Simulation summary

| Compound | Symmetry | Theory | Shear modulus G [GPa] | Modulus of elasticity in tension [GPa] |
|---|---|---|---|---|
| rhombohedral Ca3NbO6 | No. 148 | DFT (r2SCAN) | 38 | 102 |
| orthorhombic Sr3Ni2Cu4P6 | No. 71 | DFT (r2SCAN) | 50 | 125 |